DFT results

| crystal | space group | case | functional | remark | result |
|---|---|---|---|---|---|
| K2PdS2 | Immm | - | MACE-MPA-0 (machine-learned potential) | - | volume 24.8 Å³ per atom |
| phi-In2Ag | - | Au atom occupying an Ag lattice site (Au_Ag), substituted fraction x = 1/8 | HSEsol | - | density of states within about 0.4 eV of the Fermi level 0.322 states/eV per atom |
| TiSiO4 | - | (010) film, slab thickness of about 9 Å, indexed in the ordered cell, O atoms nearest the surface replaced with Se | DFT (PBEsol) | - | mean distance to the nearest neighbour 1.839 Å; height between the outermost atoms 10.02 Å; distance from a replaced site to the nearest atom of the rest of the film 2.257 Å |
| MoIr3 | P63/mmc | Sb substituting for Mo, 1 in 6 | r2SCAN+SOC | - | substitution energy 2.11 eV |
| NiMgO3 | R-3, rhombohedral | neutral O interstitial (O_i), 40-atom simulation cell | DFT (r2SCAN) | - | computed widest gap near the Fermi level 1.481 eV; computed gap between filled and empty levels 1.481 eV |
| ordered Mg0.75Zn0.25Ge0.5Si0.5O3 | P1, triclinic | - | revTPSS | doubtful: it includes the strain energy of another functional's geometry | energy of formation -2.37 eV per atom |
| Hf2NbCN2 | I4mm | (110) surface, 6.7 Å film | r2SCAN+D3(BJ)-ATM+SOC | - | density of states within about 0.2 eV of the Fermi level 0.276 states/eV per atom |
| Cu3Si2 | R-3m, rhombohedral | (10-11) facet, 9.3 Å thin film | hybrid DFT (HSE06) | doubtful: it includes the strain energy of another functional's geometry | surface energy 1.10 J/m² |
| CdCaI4 | C2/m, monoclinic | - | r2SCAN+D3(BJ) | - | computed widest gap near the Fermi level 2.794 eV; computed gap between filled and empty levels 2.794 eV |
| orthorhombic PtSi | Pnma | Fe substituting for Pt, 1 in 16 | r2SCAN+rVV10 | - | substitution energy 0.64 eV |
| Al3Cu2NiZr3 | P-62m, hexagonal | (10-10) facet, 22.5 Å thin film | HISS | - | work function 3.26 eV |
| Sn4Mn6LaGe2 | P6/mmm, hexagonal | (10-11) facet, 12.2 Å thin film | DFT (r2SCAN) | - | computed band gap 0.00 eV |
| Fe3Ti3As2P | P-6, hexagonal | - | MACE-MPA-0 (machine-learned potential) | - | shear modulus (Hill average) 76.71 GPa; Young's modulus (Hill average) 202.0 GPa; highest zone-centre vibration of the computed cell 356.0 cm⁻¹; energy of mixing from TiFeP and TiFeAs in the P-62m structure 8.353 meV/atom; Poisson's ratio (Hill average) 0.316; longitudinal speed of sound in a polycrystal 6.413 km/s |
| β-Ga2O3 | C2/m, monoclinic | Ni atom occupying a Ga lattice site (Ni_Ga) (6-fold site), 25% Ni doping | hybrid DFT (HSE06) | - | net spin moment of the cell 1 μB; largest spin moment on one atom 0.858 μB |
| ScSbS | P4/nmm | - | DFT (r2SCAN) | - | volume 21.8 Å³ per atom |
| Ta4B7P | Cmmm, orthorhombic | short dopant–dopant distance | HISS | - | density of states within about 0.4 eV of the Fermi level 0.296 states/eV per atom |
| TeO3 | R-3c, rhombohedral | Pt atom occupying a Te lattice site (Pt_Te), substituted fraction x = 1/8 | mTASK | - | net spin moment of the cell 1.998 μB; largest spin moment on one atom 0.592 μB |
| Sn2Al3CoSc3 | P31m, trigonal | In atom occupying an Al lattice site (In_Al), substituted fraction x = 1/9 | DFT (r2SCAN) | - | substitution energy 0.56 eV |
| Hf3S3Se2Te | P3m1 | neutral Se-on-Te antisite, 36-atom cell, from the pure elements | r2SCAN+D3(BJ) | - | defect formation energy -0.92 eV |
| Cu2LaSrSb2 | P-3m1, trigonal | Ca atom occupying a La lattice site (Ca_La), substituted fraction x = 1/4 | BLYP | doubtful: it includes the strain energy of another functional's geometry | substitution energy 0.20 eV |
| MoTi2Ge6 | C222, orthorhombic | (001) facet, 13.4 Å thin film | hybrid DFT (HSE06) | - | density of states within about 0.2 eV of the Fermi level 0.524 states/eV per atom |
| Pt2Ti | Immm, orthorhombic | (010) facet, 11.3 Å thin film | DFT (PBEsol) | - | surface energy 2.78 J/m² |
| CaMgGe | Pnma | (100) surface, 18.5 Å film | MS-PBEl | - | ionization potential 2.01 eV |
| NiLiNaKO2 | I-4m2, tetragonal | - | DFT (PBEsol) | - | spin polarisation near the Fermi level -97.21 %; largest spin moment on one atom 0.730 μB; energy of mixing from KNa2NiO2 and KLi2NiO2 in the I4/mmm structure 35.06 meV/atom |
| CuPtTe4 | P2/m, monoclinic | neutral Cu monovacancy (V_Cu), 48-atom simulation cell | DFT (r2SCAN) | - | mean outward shift of the defect site's first shell of neighbours -0.070 Å; largest shift of a host atom 0.204 Å |
| FeCrRe8Si6 | I-42m, tetragonal | - | revTPSS | doubtful: it includes the strain energy of another functional's geometry | energy of mixing from Re4CrSi3 and Re4FeSi3 in the I4/mcm structure 3.886 meV/atom |
| In2Ga3AlAs6 | P2 | neutral As vacancy (next to 2 Ga and 2 In), 24-atom cell | hybrid DFT (HSE06) | doubtful | net spin moment of the cell 0.000 μB; largest spin moment on one atom 0.000 μB |
| anti-CdI2-type Ta2C | - | Zr atom occupying a Ta lattice site (Zr_Ta), substituted fraction x = 1/18 | DFT (r2SCAN) | - | lattice constant a 3.119 Å; lattice constant c 4.966 Å; mean distance from the doped site to its 3 nearest neighbours 2.263 Å; change in volume per atom 1.010 % |
| Ir2TaScCa | I-4m2, tetragonal | - | DFT (PBEsol) | - | elastic constant C33 212.7 GPa; elastic constant C44 33.89 GPa; Poisson's ratio (Hill average) 0.377; longitudinal speed of sound in a polycrystal 4.170 km/s; transverse speed of sound in a polycrystal 1.850 km/s; elastic Debye temperature 227.1 K |
| SiO2 | Ama2, orthorhombic | H atom occupying an O lattice site (H_O) (site 1 of 3), substituted fraction x = 1/32 | DFT (r2SCAN) | - | net spin moment of the cell 1 μB; largest spin moment on one atom 0.098 μB |
| ordered Ta1.5Nb0.5TiC3 | P3m1, trigonal | - | OFR2 | - | density of states within about 0.4 eV of the Fermi level 0.323 states/eV per atom |
| TaZr2HfN4 | P-6m2, hexagonal | neutral Hf-on-Ta antisite (Hf_Ta), 32-atom simulation cell | DFT (r2SCAN) | - | mean outward shift of the defect site's first shell of neighbours 0.036 Å; largest shift of a host atom 0.036 Å |